First-principles data

Q: What does r2SCAN give for Mo3Fe in No. 223?
A: The maximum atomic magnetic moment μ_max is 2.89 μ_B, the magnetisation μ_0M is 0.00 T, the spin polarization ratio at the Fermi energy (absolute value) is 0.00 % and the energy of the lowest non-ferromagnetic order relative to the ferromagnetic state is -99 meV per magnetic atom.

Task: estimate the r2SCAN result for Ba5NiO2 in No. 139.
Answer: mass per unit volume 3.75 g/cm3, energy above the lowest-energy combination of other phases 126 meV per atom, cohesive energy per atom 3.84 eV atom⁻¹ and electronic density of states at the Fermi level N(E_F) 0.45 per eV per atom

Q: What does r2SCAN give for Sc3InO6 in No. 206?
A: The mass per unit volume is 4.70 g/cm3 and the cohesive energy per atom is 6.49 eV atom⁻¹.

Experiment gives V2O5 (Pmmn) a cohesive energy of 5.56 eV per atom. Experiment gives V2O5 (shcherbinaite, Pmmn) a density of 3.36 g/cm³ (synthetic).
Task: estimate the r2SCAN+rVV10 result for vanadium pentoxide in No. 62.
Answer: mass per unit volume 3.49 g/cm3, energy above the lowest-energy combination of other phases 26 meV per atom and cohesive energy per atom 5.93 eV atom⁻¹

Q: What does r2SCAN give for Ti4MnGa3 in No. 123?
A: The magnetic moment per atom is 0.0 μB/atom.

Q: What does r2SCAN give for W2SiO6 in No. 2?
A: The magnetic moment per atom is 0.0 μB/atom.

In experiments on P2O5 (amorphous), the optical gap is 8.6 eV (UV absorption edge).
Task: estimate the B3LYP result for phosphorus pentoxide in No. 5.
Answer: theoretical band-gap energy 7.5 eV

Q: What does r2SCAN+U give for tetragonal V2O(PO4)?
A: The mass per unit volume is 3.92 g/cm3, the energy above the lowest-energy combination of other phases is -32 meV per atom and the electronic density of states at the Fermi level N(E_F) is 0.06 per eV per atom.

Q: What does PBEsol give for Ni8Pt3Zn in No. 123 (remark: the magnetic order is undecided)?
A: The maximum atomic magnetic moment μ_max is 0.66 μ_B, the magnetisation μ_0M is 0.40 T, the spin polarization ratio at the Fermi energy (absolute value) is 60 % and the energy of the lowest non-ferromagnetic order relative to the ferromagnetic state is 4 meV per magnetic atom.

Q: What does r2SCAN give for the (110) face of AgHg2InTe4 in No. 111?
A: The surface formation energy is 0.2 J/m².

Task: estimate the a test of r2SCAN+U+rVV10's magnetic order (no splitting calculated) result for Cu2OF2 in Fddd (remark: not an altermagnet).
Answer: HSE06 mean altermagnetic band splitting 0.000 eV

Task: estimate the r2SCAN result for Fe2Al2Si3 in No. 2.
Answer: mass per unit volume 4.15 g/cm3, energy above the lowest-energy combination of other phases 66 meV per atom and cohesive energy per atom 4.55 eV atom⁻¹

Task: estimate the r2SCAN result for ordered Cd0.2Zn0.8O in No. 139.
Answer: magnetic moment per atom 0.0 μB/atom

Q: What does r2SCAN give for Lu5B9O21 in P2/c?
A: The volume per atom is 9 Å^3/atom.

Task: estimate the r2SCANh result for LaTaTcO6 in No. 216.
Answer: heat of formation -2.8 eV atom⁻¹

Q: What does r2SCAN give for W2Be2C3 in No. 194?
A: The shear elastic modulus is 283.6 GPa.

Task: estimate the r2SCAN result for FePd2Al3 in P4/mmm.
Answer: magnetic moment per atom 0.0 μB/atom

Task: estimate the r2SCAN+rVV10 result for SiTe3 in No. 76.
Answer: heat of formation -0.1 eV atom⁻¹

Task: estimate the r2SCAN result for W2MoN5 in Cm.
Answer: volume per atom 10 Å^3/atom

Q: What does PBEsol+DMFT at 600 K with a fixed double counting, paramagnetic give for TiVN2 in No. 123?
A: The paramagnetic DMFT band gap is 0.0 eV, the mass enhancement m*/m from DFT+DMFT is 1.86, the Sommerfeld constant per formula unit calculated within DMFT is 11.6 mJ/(mol K²), the largest unscreened (instantaneous) local moment along one axis within DMFT is 1.91 μ_B and the largest dynamically screened local magnetic moment along a single axis in the paramagnetic phase (DMFT) is 0.81 μ_B.

Task: estimate the r2SCAN result for GaC3 in R-3m.
Answer: volume per atom 9 Å^3/atom

Task: estimate the r2SCAN result for V7Mn5C4 in No. 123.
Answer: magnetic moment per atom 0.5 μB/atom

Task: estimate the r2SCAN result for MnCuP in No. 166.
Answer: theoretical band-gap energy 0.6 eV

Task: estimate the r2SCAN result for CaSnNbN3 in No. 9 (NSP calculation).
Answer: theoretical band-gap energy 1.9 eV

Task: estimate the r2SCAN+rVV10 result for CuInZrTe4 in No. 10.
Answer: magnetic moment per atom 0.0 μB/atom

Q: What does r2SCAN+rVV10 give for CrRuTe3 in Pm?
A: The heat of formation is -0.4 eV atom⁻¹.

Task: estimate the r2SCAN+rVV10 result for MnVSe3F in P1 (remark: the magnetic order is undecided).
Answer: maximum atomic magnetic moment μ_max 3.98 μ_B, magnetisation μ_0M 0.42 T and spin polarization ratio at the Fermi energy (absolute value) 78 %

Q: What does r2SCAN give for ScGe3N5 in No. 11?
A: The volume per atom is 12 Å^3/atom.

Task: estimate the HSE06 result for scandium fluoride in No. 163.
Answer: theoretical band-gap energy 9.1 eV

Q: What does r2SCAN give for Zn2ZrO4 in Pbcn?
A: The volume per atom is 12 Å^3/atom.

Task: estimate the r2SCAN result for the (110) face of Ba2Ge in No. 225.
Answer: surface formation energy 0.5 J/m²

Q: What does r2SCAN+rVV10 give for AuNbSe4 in No. 12?
A: The volume per atom is 24 Å^3/atom.